Calculated properties

BiKO₈W₂ (space group C2/c)
functional: HSE06
calculated smallest direct gap: 3.98 eV
calculated Eg^SOC: 3.56 eV